Simulation summary

1. La$_{2}$Pd$_{3}$PtSi$_{4}$ (#115): r²SCAN density of states at the Fermi energy 0.51 per eV per atom
2. monoclinic cacodylic acid (C$_{2}$H$_{7}$AsO$_{2}$): r²SCAN+rVV10 average electron effective mass 0.51 m₀
3. MgRhAuZn (#216): r²SCAN density of states at the Fermi energy 0.54 per eV per atom
4. AgMnTe2 (P21/m): r²SCAN+rVV10 stiffness matrix element C$_{11}$ 65.1 GPa, stiffness matrix element C$_{12}$ 29.1 GPa, stiffness matrix element C$_{13}$ 31.3 GPa, stiffness matrix element C$_{22}$ 53.2 GPa, stiffness matrix element C$_{23}$ 36.9 GPa, stiffness matrix element C$_{33}$ 68.4 GPa
5. Rb$_{2}$Hg$_{2}$PdCl$_{8}$ (#12): r²SCAN+rVV10 energy spacing of the two uppermost valence bands 0.05 eV
6. SrAgPb$_{2}$Cl$_{8}$ (#10): r²SCAN+rVV10 mean Bader charge on silver atoms 0.81 e, mean Bader charge on strontium atoms 1.64 e, mean Bader charge on lead atoms 1.36 e, mean Bader charge on chlorine atoms -0.65 e
7. Nb$_{3}$V$_{8}$Ru (#160): r²SCAN volume 14.7 A^3/atom
8. SrPd$_{12}$ (#139): r²SCAN R(450 nm) 58 %, R(550 nm) 61 %, R(633 nm) 62 %, R(650 nm) 63 %
9. Ba$_{4}$NiTa$_{10}$O$_{30}$ (#5): r²SCAN+U minimum Ta–O interatomic distance 1.89 angstrom, minimum Ni–O interatomic distance 2.08 angstrom, minimum Ba–O interatomic distance 2.67 angstrom
10. Li$_{4}$TlF$_{7}$ (#216): r²SCAN energy above the convex hull 34 meV atom⁻¹, cohesive energy 3.98 eV/atom, theoretical density 3.80 g/cc, SOC-corrected formation energy -2.754 eV/atom
11. RhIrPt (#156): r²SCAN volume 14.4 A^3/atom
12. Bi$_{2}$SnS$_{4}$ (#12): r²SCAN+rVV10 shifted to the HSE06 gap calculated onset–gap separation (E$_{onset}$ − E$_{gap}$) 0.17 eV, photon energy hν at the 10 per micron onset of direct absorption 1.56 eV, optical absorption coefficient for vertical transitions at a wavelength of 589 nm 43 per μm, photovoltaic efficiency limit of a 0.5 μm film from direct optical transitions 27.7 %
13. ordered CsK$_{0.5}$Na$_{0.5}$Se (#72): HSE calculated smallest valence-to-conduction band separation at the same k-point 3.14 eV, bandgap calculated with spin–orbit coupling (SOC) 2.96 eV, calculated smallest same-k valence-to-conduction gap with SOC 3.05 eV
14. Tm$_{6}$UO$_{12}$ (#148): r²SCAN stiffness matrix element C$_{15}$ 6.9 GPa
15. Ag2FeSnS4 (I-42m): r²SCAN electron mass m* in the basal (ab) plane 0.95 m₀, electron effective mass along the c axis 1.3 m₀
16. MgAu$_{5}$Ga (#123): r²SCAN Au 5d partial density of states at the Fermi level per eV per Au atom 0.083, Ga 4s partial density of states at the Fermi level per eV per Ga atom 0.12, Ga 4p partial density of states at the Fermi level per eV per Ga atom 0.37
17. Tl$_{2}$LaPrS$_{4}$ (#10): r²SCAN+rVV10 shifted to the HSE06 gap index of refraction along a at a wavelength of 589 nm 2.74, refractive index for 589 nm light polarised parallel to the b-axis 2.74, RI (λ = 589 nm, ⊥ ab plane) 2.75
18. KCe$_{2}$I$_{6}$ (#162): r²SCAN+U magnitude of the Ce spin magnetic moment with spin-orbit coupling 1.40 Bohr magnetons
19. BaYS$_{2}$ (#160): r²SCAN+rVV10 main component V$_{zz}$ of the EFG tensor at Ba -13.5 ×10²¹ V/m², EFG asymmetry (Ba) 0.00, size of the Ba NMR quadrupolar coupling C$_{Q}$ 77.2 MHz, highest Ba NQR frequency 38.6 MHz, main component V$_{zz}$ of the EFG tensor at Y 0.34 ×10²¹ V/m², EFG asymmetry (Y) 0.00
20. yttrium pentaphosphate (YP$_{5}$O$_{14}$) (#1): r²SCAN shifted to the HSE06 gap long-wavelength index of refraction 1.60, electronic dielectric constant 2.56, n(589 nm) 1.61, long-wavelength refractive-index anisotropy 0.018, birefringence (λ = 589 nm) 0.019, V-number 79
21. NiRh$_{4}$Zn$_{2}$Sn (#123): r²SCAN nickel 3d occupation number per atom 8.6, DOS-weighted average of E − E$_{F}$ over occupied Ni 3d states -2.43 eV, rhodium 4d occupation number per atom 8.6, DOS-weighted average of E − E$_{F}$ over occupied Rh 4d states -2.54 eV, zinc 3d occupation number per atom 10, DOS-weighted average of E − E$_{F}$ over occupied Zn 3d states -7.19 eV
22. La$_{2}$VRh$_{3}$As$_{4}$ (#115): r²SCAN (remark: metallic, and in good metals electrons carry most of the heat) B/G ratio 2.47, longitudinal speed of sound 4.90 km s⁻¹, transverse acoustic velocity 2.52 km s⁻¹, average elastic wave velocity v$_{m}$ 2.82 km s⁻¹, θ$_{Debye}$ 315 K, minimum lattice thermal conductivity 0.78 W/(m K)
23. CsCrP$_{2}$Se$_{5}$S$_{2}$ (#5): r²SCAN+rVV10 size of the S NMR quadrupolar coupling C$_{Q}$ 30.6 MHz, highest S NQR frequency 15.7 MHz
24. ScZrGe (#129): r²SCAN calculated energy gap 0.00 eV
25. NiSbP (#198): r²SCAN unscreened Drude plasma energy 2.12 eV, lowest plasmon frequency 19.19 eV, α$_{s}$ (opaque sample) 41 %, visible light transmittance of a 10 nm film 11 %, mean ε2 over 800–2500 nm (interband only, no Drude term) 28
26. BaAg$_{2}$MnV$_{2}$O$_{8}$ (#147): r²SCAN+U electron mass m* in the basal (ab) plane 4.2 m₀, electron effective mass along the c axis 3.8 m₀
27. BaSrPdO$_{3}$ (#12): r²SCAN main component V$_{zz}$ of the EFG tensor at Ba -6.69 ×10²¹ V/m², EFG asymmetry (Ba) 0.44, size of the Ba NMR quadrupolar coupling C$_{Q}$ 38.2 MHz, highest Ba NQR frequency 19.7 MHz, main component V$_{zz}$ of the EFG tensor at Sr -1.78 ×10²¹ V/m², EFG asymmetry (Sr) 0.99
28. C34H22S4 (C2/m): r²SCAN+rVV10 formation energy 0.08 eV/atom
29. WCr$_{3}$B$_{4}$ (#44): r²SCAN mean Bader charge on tungsten atoms 0.78 e, mean Bader charge on chromium atoms 0.86 e, mean Bader charge on boron atoms -0.84 e
30. Ca$_{8}$AuP$_{5}$ (#82): r²SCAN hydrostatic pressure coefficient of the energy gap -6.5 meV/GPa, calculated dE_g/d ln V 0.32 eV, calculated direct-gap volume deformation potential a$_{V}$ 0.09 eV, bulk modulus B 49.2 GPa
31. Sc$_{2}$RuRh (#225): r²SCAN density of states at the Fermi energy 0.47 per eV per atom
32. CaPb$_{3}$Br$_{8}$ (#166): r²SCAN+rVV10 hole effective mass in the ab plane 1.5 m₀, hole effective mass along [001] 11 m₀